DFT results

[derived from a search for surface states (r²SCAN+rVV10)] Cd₂HgSTe₂ (Cmc2₁, no. 36) (remark: may differ on a face or cut of like energy): fraction of the bulk semilocal band gap retained at the surface = 100 %
[derived from a search for surface states (r²SCAN)] BaCdSe₄Si (Ama2, no. 40): fraction of the bulk semilocal band gap retained at the surface = 95 %
[derived from a search for surface states (r²SCAN)] AsCa₂O₁₂W₂Y (I4₁/a, no. 88): fraction of the bulk semilocal band gap retained at the surface = 100 %
[derived from a search for surface states (r²SCAN)] cubic AsB (F-43m, no. 216): fraction of the bulk semilocal band gap retained at the surface = 34 %